First-principles data

triclinic FrCsBr2Cl2 in #2 / r2SCAN / shear modulus (Hill average): 4.68 GPa / Young's modulus (Hill average): 12.00 GPa / highest zone-centre vibration of the computed cell: 236.4 cm⁻¹ / energy of mixing from FrBrCl and CsBrCl in the C2/m structure: 0.932 meV/atom / Poisson's ratio (Hill average): 0.282 / longitudinal speed of sound in a polycrystal: 2.023 km/s
CsCl-type cesium iodide / PET-OMAD-S (machine-learned potential) / shear modulus (Hill average): 8.13 GPa / Young's modulus (Hill average): 19.92 GPa / elastic constant C11: 25.14 GPa / elastic constant C12: 5.59 GPa / elastic constant C44: 7.18 GPa / Poisson's ratio (Hill average): 0.226; vs experiment: shear modulus = 7.3 GPa (CsCl type), Young's modulus = 18 GPa, C11 = 24.46 GPa (CsCl type, single crystal, 298 K), C12 = 6.6 GPa (cubic, single crystal, 298 K), C44 = 6.29 GPa (CsCl type, single crystal, 298 K, adiabatic), Poisson's ratio = 0.26 (CsCl type)
LaCu2Ga2 in I4/mmm / PET-OMat-S (machine-learned potential) / shear modulus (Hill average): 12.86 GPa / Young's modulus (Hill average): 36.65 GPa / elastic constant C11: 140.9 GPa / elastic constant C12: 44.61 GPa / elastic constant C13: 65.18 GPa / elastic constant C33: 101.5 GPa
trigonal InGa5P6 in #157 / PET-OMAD-S (machine-learned potential) / shear modulus (Hill average): 41.54 GPa / Young's modulus (Hill average): 105.4 GPa / elastic constant C11: 133.3 GPa / elastic constant C12: 54.35 GPa / elastic constant C13: 36.95 GPa / elastic constant C33: 159.5 GPa
tetragonal LiGaS2 (lithium thiogallate) in #115 / PBEsol / shear modulus (Hill average): 21.85 GPa / Young's modulus (Hill average): 57.31 GPa / elastic constant C11: 112.6 GPa / elastic constant C12: 14.76 GPa / elastic constant C13: 34.53 GPa
orthorhombic GaBAsSb in #25 / PET-OMAD-S (machine-learned potential) / shear modulus (Hill average): 41.93 GPa / Young's modulus (Hill average): 106.9 GPa / Poisson's ratio (Hill average): 0.275 / Vickers hardness (empirical estimate): 6.331 GPa / longitudinal speed of sound in a polycrystal: 4.859 km/s / transverse speed of sound in a polycrystal: 2.708 km/s
rhombohedral BaCdO2 in #166 / PBEsol (remark: doubtful: two programs disagree under PBEsol) / shear modulus (Hill average): 15.82 GPa / Young's modulus (Hill average): 45.07 GPa / transverse speed of sound in a polycrystal: 1.486 km/s / elastic Debye temperature: 198.1 K
tetragonal ordered BaCdSi0.25Ge0.75 in #107 / SevenNet-0 (machine-learned potential) / shear modulus (Hill average): 9.73 GPa / Young's modulus (Hill average): 26.09 GPa / elastic constant C11: 41.67 GPa / elastic constant C12: 20.92 GPa / elastic constant C13: 22.27 GPa / elastic constant C33: 32.14 GPa
monoclinic ordered Hg0.75Mg0.25S0.25Se0.75 in #6 / PET-OMat-S (machine-learned potential) / shear modulus (Hill average): 14.76 GPa / Young's modulus (Hill average): 39.84 GPa / highest zone-centre vibration of the computed cell: 301.4 cm⁻¹ / Poisson's ratio (Hill average): 0.349 / longitudinal speed of sound in a polycrystal: 3.141 km/s / transverse speed of sound in a polycrystal: 1.512 km/s
Sc3In2Al2N7 in R-3m / PET-OMat-S (machine-learned potential) / shear modulus (Hill average): 125.6 GPa / Young's modulus (Hill average): 309.3 GPa / elastic constant C11: 375.3 GPa / elastic constant C12: 121.0 GPa / elastic constant C13: 77.47 GPa / elastic constant C33: 423.3 GPa
Hf2Ti2N3 in Imm2 / MACE-MPA-0 (machine-learned potential) / shear modulus (Hill average): 134.0 GPa / Young's modulus (Hill average): 338.8 GPa / Poisson's ratio (Hill average): 0.264 / longitudinal speed of sound in a polycrystal: 6.588 km/s / transverse speed of sound in a polycrystal: 3.732 km/s / elastic Debye temperature: 536.8 K
monoclinic Ni3CuPt2 in #12 / SevenNet-0 (machine-learned potential) / shear modulus (Hill average): 47.49 GPa / Young's modulus (Hill average): 132.4 GPa / highest zone-centre vibration of the computed cell: 236.5 cm⁻¹ / energy of mixing from NiPt and NiCu in the R-3m structure: -24.23 meV/atom / Poisson's ratio (Hill average): 0.394 / longitudinal speed of sound in a polycrystal: 4.476 km/s